DFT results

DFT-r2SCAN predicts that Mg2NbN3 (C2/c, no. 15) has a density of 4.91 g/cm³, an energy above competing phases of 32 meV/atom and a cohesive energy of 5.25 eV/atom. r2SCAN+U gives Mg2NiF7 (P-1, no. 2) a density of 3.63 g/cm³ and an energy above competing phases of 40 meV/atom. DFT-PBE gives K3I2BrF10 (Cmmm, no. 65) a density of 2.32 g/cm³ and a cohesive energy of 3.02 eV/atom. DFT-r2SCAN gives BaNbO2N (Pmc21, no. 26) a density of 6.35 g/cm³, an energy above competing phases of -49 meV/atom and a cohesive energy of 6.33 eV/atom. DFT-PBE predicts that MgAg2Sn (Pmmn, no. 59) has a density of 7.46 g/cm³, a cohesive energy of 2.56 eV/atom and a states at Fermi level of 0.22 per eV per atom. DFT-r2SCAN gives CsPbSn (C2, no. 5) a density of 5.36 g/cm³ and a cohesive energy of 2.52 eV/atom. r2SCAN+U predicts that Li3Mn2ReO6 (C2/m, no. 12) has a density of 5.81 g/cm³ and a states at Fermi level of 0.208 per eV per atom. DFT-r2SCAN gives BaOs2O6 (Cmmm, no. 65) a density of 8.15 g/cm³, an energy above competing phases of 89 meV/atom and a cohesive energy of 5.54 eV/atom. DFT-r2SCAN predicts that TmPd2Pb (Fm-3m) has a density of 12.54 g/cm³, an energy above competing phases of 17 meV/atom and a states at Fermi level of 0.43 per eV per atom. DFT-r2SCAN predicts that K2CuF4 (I4/mmm) has a density of 3.39 g/cm³, an energy above competing phases of 16 meV/atom, a cohesive energy of 3.85 eV/atom and a states at Fermi level of 0.12 per eV per atom. Measurements on K2CuF4 (I4/mmm) find a density of 3.29 g/cm³. DFT-r2SCAN predicts that brizziite (sodium metaantimonate) has a density of 4.94 g/cm³, an energy above competing phases of -86 meV/atom and a cohesive energy of 4.22 eV/atom. Experiment gives it a density of 4.95 g/cm³ (brizziite, calculated from X-ray cell). DFT-r2SCAN gives Li2RhO3 (lithium rhodate(IV)) (C2/m, no. 12) a density of 5.15 g/cm³, an energy above competing phases of -11 meV/atom, a cohesive energy of 4.44 eV/atom and a states at Fermi level of 0.35 per eV per atom. DFT-r2SCAN predicts that NaLi2Bi (Fm-3m, no. 225) has a density of 4.85 g/cm³ and a cohesive energy of 2.23 eV/atom. DFT-r2SCAN predicts that BeMn2N2 (I4/mmm, no. 139) has a density of 3.54 g/cm³ and a cohesive energy of 4.52 eV/atom. r2SCAN+rVV10 predicts that SbF3 (Pm-3m) has a density of 3.52 g/cm³ and a cohesive energy of 3.67 eV/atom. As measured, SbF3 (Ama2) has a cohesive energy of 3.66 eV per atom (heats of formation). As measured, SbF3 (orthorhombic, Ama2) has a density of 4.38 g/cm³ (298 K). r2SCAN+rVV10 gives LaTh2H6 (I4/mmm, no. 139) a density of 8.04 g/cm³, a cohesive energy of 4.11 eV/atom and a states at Fermi level of 0.201 per eV per atom. DFT-r2SCAN gives V8O (P42/mnm, no. 136) a density of 6.31 g/cm³, an energy above competing phases of -31 meV/atom, a cohesive energy of 5.01 eV/atom and a states at Fermi level of 0.81 per eV per atom. DFT-r2SCAN predicts that BaIn4 (I4/mmm) has a density of 6.53 g/cm³, an energy above competing phases of -61 meV/atom, a cohesive energy of 2.84 eV/atom and a states at Fermi level of 0.19 per eV per atom. r2SCAN+rVV10 predicts that Ba4NI4F (Pnnm, no. 58) has a density of 4.99 g/cm³, an energy above competing phases of 27 meV/atom and a cohesive energy of 4.19 eV/atom. DFT-r2SCAN gives Mn2Fe6S11 (C2, no. 5) a density of 3.32 g/cm³, an energy above competing phases of 50 meV/atom and a cohesive energy of 4.14 eV/atom. r2SCAN+U predicts that NaFe11O16 (Cm, no. 8) has a density of 4.82 g/cm³ and an energy above competing phases of 36 meV/atom. r2SCAN+U+rVV10 gives ordered Sr0.5Ca0.5FeO2 (P4/mmm, no. 123) a density of 4.85 g/cm³ and an energy above competing phases of 33 meV/atom. r2SCAN+rVV10 predicts that Tl2Pb2Si2O7 (P-3m1, no. 164) has a density of 7.62 g/cm³, an energy above competing phases of 5 meV/atom and a cohesive energy of 5.14 eV/atom. DFT-PBE predicts that La2Ce2Al3O10 (I4/mmm, no. 139) has a density of 6.67 g/cm³, an energy above competing phases of 50 meV/atom, a cohesive energy of 6.61 eV/atom and a states at Fermi level of 0.69 per eV per atom.